Simulation summary

When diffusion of interstitial H in ZrN in Fm-3m is calculated with RPBE on rescaled r²SCAN geometries (remark: not checked against measurements), the migration barrier for diffusion in three dimensions (without zero-point energy) is 1.17 eV and the migration barrier for diffusion in three dimensions (with zero-point energy from r2SCAN) is 1.19 eV.
We ran r²SCAN+rVV10 on rescaled r²SCAN geometries on diffusion of interstitial Cl in W in Im-3m (remark: not checked against measurements) and found that its migration barrier for diffusion in three dimensions (without zero-point energy) is 0.18 eV and its migration barrier for diffusion in three dimensions (with zero-point energy from r2SCAN) is 0.16 eV.
We ran RPBE on rescaled r²SCAN geometries on B migration by the interstitial mechanism in RhAl in Pm-3m (remark: not checked against measurements) and found that its migration barrier for diffusion in three dimensions (without zero-point energy) is 0.60 eV and its migration barrier for diffusion in three dimensions (with zero-point energy from r2SCAN) is 0.57 eV.
When Cl migration by the interstitial mechanism in Ir in Fm-3m is calculated with r²SCAN+rVV10 on rescaled r²SCAN geometries (remark: not checked against measurements; the small cell strains the interstitial, raising its energy; the small cell strains the saddle, raising its energy), the migration barrier for diffusion in three dimensions (without zero-point energy) is 2.11 eV and the migration barrier for diffusion in three dimensions (with zero-point energy from r2SCAN) is 2.08 eV.
We ran r2SCAN meta-GGA on H migration by the interstitial mechanism in Al3Sc in Pm-3m (remark: not checked against measurements) and found that its migration barrier for diffusion in three dimensions (without zero-point energy) is 0.15 eV and its migration barrier for diffusion in three dimensions (with zero-point energy) is 0.15 eV.
We ran RPBE on rescaled r²SCAN geometries on diffusion of interstitial O in Ta in Im-3m (remark: the same calculation in r2SCAN missed its lab check on diffusivities) and found that its migration barrier for diffusion in three dimensions (without zero-point energy) is 0.88 eV and its migration barrier for diffusion in three dimensions (with zero-point energy from r2SCAN) is 0.86 eV.
We ran r2SCAN meta-GGA on diffusion of interstitial I in Rh in Fm-3m (path involves Rh kick-out, forming I_Rh) (remark: not checked against measurements; the small cell strains the interstitial, raising its energy; the small cell strains the saddle, raising its energy; the barrier differs much at the rougher settings that chose the path) and found that its migration barrier for diffusion in three dimensions (without zero-point energy) is 0.85 eV and its migration barrier for diffusion in three dimensions (with zero-point energy) is 0.82 eV.
We ran PBEsol on rescaled r²SCAN geometries on diffusion of interstitial S in Al2Cu in I4/mcm (remark: not checked against measurements) and found that its migration barrier for diffusion in three dimensions (without zero-point energy) is 1.68 eV and its migration barrier for diffusion in three dimensions (with zero-point energy from r2SCAN) is 1.66 eV.